{"compound": "AlGaInP₃", "space_group": "Cc", "method": "PBEsol", "formation energy [eV/atom]": -0.39}
{"compound": "Zr₂TiS₂Se₄", "space_group": "C2/m", "method": "rVV10", "formation energy [eV/atom]": -1.35}
{"compound": "NiPt2Pd", "space_group": "P4/mmm", "method": "PET-OMat-S (machine-learned potential)", "formation energy [eV/atom]": -0.09}
{"compound": "La₂NaC₃O₉F", "space_group": "P6̄m2", "method": "PBEsol", "formation energy [eV/atom]": -2.44}
{"compound": "Sc3In3AlN7", "space_group": "R3m", "method": "HSE06", "remark": "doubtful: it includes the strain energy of another functional's geometry", "formation energy [eV/atom]": -0.89}
{"compound": "AlIn₂", "space_group": "I4/mcm", "method": "r²SCAN", "formation energy [eV/atom]": 0.09}
{"compound": "HfV2O", "space_group": "Cmmm", "method": "SOGGA", "remark": "doubtful: it includes the strain energy of another functional's geometry", "formation energy [eV/atom]": -1.12}
{"compound": "Sn₂HgPb₃Te₆", "space_group": "Amm2", "method": "PET-OMAD-S (machine-learned potential)", "formation energy [eV/atom]": -0.28}
{"compound": "AlIn₃N₃Sb", "space_group": "R3m", "method": "SCAN", "remark": "doubtful: it includes the strain energy of another functional's geometry", "formation energy [eV/atom]": -0.18}
{"compound": "Ga₃Sc₅N₈", "space_group": "P4mm", "method": "PBEsol", "formation energy [eV/atom]": -1.31}
{"compound": "AlMo₂TiC₂", "space_group": "P6₃/mmc", "method": "SevenNet-0 (machine-learned potential)", "formation energy [eV/atom]": -0.54}
{"compound": "AlIn₂ScN₄", "space_group": "C2/m", "method": "RPA@r²SCAN", "formation energy [eV/atom]": -0.71}
{"compound": "SnCaBa", "space_group": "Pnma", "method": "HSE06", "formation energy [eV/atom]": -0.77}
{"compound": "CGe₂Si₅", "space_group": "I4̄2m", "method": "TPSS", "remark": "doubtful: it includes the strain energy of another functional's geometry", "formation energy [eV/atom]": 0.11}
{"compound": "MoCu3", "space_group": "Pmmm", "method": "r²SCAN", "formation energy [eV/atom]": 0.25}
{"compound": "CuGaSe2", "space_group": "P-4m2", "measured": "CuGaSe2 (I-42d): formation enthalpy -316.6 kJ/mol", "method": "r²SCAN+D3(BJ)", "remark": "doubtful: it includes the strain energy of another functional's geometry", "formation energy [eV/atom]": -0.55}